Calculations on neutral aluminum on the titanium site (site 2 of 3) in Al$_{2}$N$_{3}$Ti$_{5}$ (space group R$\bar{3}$m, #166) (40-atom cell) with GGA-PBEsol yield a DOS within ~0.4 eV of E$_{F}$ of 0.443 states/eV per atom. With HSE12, we obtain for C$_{3}$CrTaZr (space group Imm2, #44) a DOS within ~0.4 eV of E$_{F}$ of 0.117 states/eV per atom, a spin polarisation in the vicinity of the Fermi level of 16.96 % and a maximum site-projected spin moment of 2.549 μB. With r²SCAN, we obtain for a neutral gallium vacancy (site 1 of 4) in AsGa$_{4}$N$_{3}$ (space group Pmn2$_{1}$, #31) (32-atom cell) a DOS within ~0.4 eV of E$_{F}$ of 0.230 states/eV per atom. With HSE, we obtain for neutral yttrium on the platinum site (next to 4 Cu, 5 Pt and 3 Y) in Cu$_{5}$Pt$_{5}$Y$_{2}$ (space group Pmmm, #47) (24-atom cell) a DOS within ~0.4 eV of E$_{F}$ of 0.330 states/eV per atom. Calculations on a neutral Se-on-Mo antisite (site 2 of 3) in TaMo3Se7Te (space group P3m1) (36-atom cell) with HSE yield a DOS within ~0.4 eV of E$_{F}$ of 0.225 states/eV per atom. Calculations on Ge$_{8}$Mo$_{2}$RuTa (space group Pm, #6) with r2SCAN+rVV10 yield a DOS within ~0.4 eV of E$_{F}$ of 0.250 states/eV per atom. Calculations on zirconium replacing hafnium in C$_{3}$HfNb$_{4}$ (space group P6$_{3}$/mmc, #194) (25% Zr) with r2SCAN+D3(BJ)-ATM yield a DOS within ~0.4 eV of E$_{F}$ of 0.530 states/eV per atom. With HSE, we obtain for Fe$_{3}$Ir$_{13}$ (space group Amm2, #38) a DOS within ~0.4 eV of E$_{F}$ of 0.593 states/eV per atom, a spin polarisation in the vicinity of the Fermi level of -1.25 % and a maximum site-projected spin moment of 3.624 μB. With HSE12s, we obtain for CaGa$_{2}$Ge$_{2}$Sr$_{2}$ (space group Immm, #71) a DOS within ~0.4 eV of E$_{F}$ of 0.255 states/eV per atom. Calculations on a neutral zinc vacancy (next to 3 Zn) in PtY$_{2}$Zn$_{3}$ (space group Pmm2, #25) (24-atom cell) with OFR2 yield a DOS within ~0.4 eV of E$_{F}$ of 0.667 states/eV per atom. Calculations on In substituting for Ga in CaZn3Ga (space group I4mm) (1 in 5) with r²SCAN yield a DOS within ~0.4 eV of E$_{F}$ of 0.381 states/eV per atom. With rev-vdW-DF2, we obtain for antimony replacing tellurium (site 1 of 4) in PtSTe (space group Pm, #6) (1 in 8) a DOS within ~0.4 eV of E$_{F}$ of 0.288 states/eV per atom. With HSE, we obtain for ScNi7 (space group P-6m2) a DOS within ~0.4 eV of E$_{F}$ of 0.325 states/eV per atom, a spin polarisation in the vicinity of the Fermi level of -37.23 % and a maximum site-projected spin moment of 0.984 μB. Calculations on AuSiSr (space group P$\bar{6}$m2, #187) with HSE12s (remark: doubtful) yield a DOS within ~0.4 eV of E$_{F}$ of 0.442 states/eV per atom. With r2SCAN+SOC, we obtain for a neutral tantalum vacancy in AlC$_{2}$Ta$_{2}$Ti (space group P6$_{3}$/mmc, #194) (48-atom cell) a DOS within ~0.4 eV of E$_{F}$ of 0.287 states/eV per atom. With r²SCAN, we obtain for Al$_{4}$Ni$_{2}$Rh (space group I4/mmm, #139) a DOS within ~0.4 eV of E$_{F}$ of 0.773 states/eV per atom.